| Crystal | Symmetry | Theory | 450 nm reflectance [%] | 550 nm reflectance [%] | 633 nm reflectance [%] | 650 nm reflectance [%] |
|---|---|---|---|---|---|---|
| La3SbI3 | I4132 | r2SCAN+rVV10 | 15 | 15 | 18 | 18 |
| Sr2Cu4Zn3Ga intermetallic | P-4m2 | r2SCAN | 71 | 75 | 76 | 76 |
| Fe2NbGe (iron niobium germanide) | Fm-3m | r2SCAN | 51 | 48 | 54 | 54 |
| SrSn8 intermetallic | I4/mmm | r2SCAN | 78 | 76 | 75 | 74 |
| SrPd5Sn3 intermetallic | Cmcm | r2SCAN | 52 | 58 | 60 | 61 |
| Pd12GaSb3 | P4/mmm | r2SCAN | 63 | 66 | 64 | 64 |
| Zr3Pd3Zn2 intermetallic | P63/mcm | r2SCAN | 52 | 58 | 58 | 57 |
| PtAu2Ga6 intermetallic | Immm | r2SCAN | 58 | 54 | 67 | 69 |
| Sr3NiFe2O9 (strontium nickel iron oxide) | P-3m1 | r2SCAN+U | 40 | 23 | 21 | 21 |
| Tb3Ni7B2 (terbium nickel boride) | P63/mmc | r2SCAN | 55 | 53 | 59 | 60 |
| Sc2HfNi4Ge2Si2 | Immm | r2SCAN | 46 | 49 | 48 | 48 |
| Cu2Au3Ga | Cmmm | r2SCAN | 53 | 61 | 81 | 83 |
| Mg7Au intermetallic | Fm-3m | r2SCAN | 87 | 87 | 87 | 87 |
| Sr2InBiP (strontium indium bismuth phosphide) | P21/m | r2SCAN+rVV10 | 37 | 31 | 35 | 35 |
| Y2MgAl2 | P4/mbm | r2SCAN | 53 | 52 | 52 | 51 |
| Au3Al intermetallic | Pmmn | r2SCAN | 54 | 50 | 75 | 79 |
| YRhCu | P-6m2 | r2SCAN | 58 | 55 | 55 | 55 |
| SrTiPd2 intermetallic | P4/mmm | r2SCAN | 38 | 51 | 64 | 65 |
| CaMg2Cu3 intermetallic | P63/mmc | r2SCAN | 63 | 69 | 80 | 80 |
| Cu2SbTe | P-6m2 | r2SCAN | 57 | 72 | 76 | 76 |
| Sc2Pd9In intermetallic | P4/mmm | r2SCAN | 67 | 60 | 54 | 53 |
| LaPdP | P63/mmc | r2SCAN | 38 | 47 | 49 | 49 |
| Sr2CuAu2 intermetallic | Immm | r2SCAN | 46 | 60 | 63 | 64 |
| Ti3Rh4In intermetallic | Pmma | r2SCAN | 52 | 48 | 45 | 45 |
| CaAuIn | P-6m2 | r2SCAN | 56 | 54 | 72 | 75 |
| LaPt2Ge (lanthanum platinum germanide) | Pnma | r2SCAN | 48 | 55 | 54 | 54 |
| Y3Cu2Ga7 | Cmmm | r2SCAN | 53 | 55 | 58 | 59 |
| ScTiO (scandium titanium oxide) | P4/nmm | r2SCAN | 32 | 40 | 50 | 51 |
| CaMgIn intermetallic | I4/mmm | r2SCAN | 59 | 62 | 57 | 59 |
| ScZrZn intermetallic | Cmcm | r2SCAN | 52 | 56 | 61 | 63 |
| Ni6In2C (nickel indium carbide) | P4/mmm | r2SCAN | 39 | 50 | 55 | 56 |
| Sn4SbTe5 | I4/m | r2SCAN+rVV10 | 74 | 75 | 78 | 78 |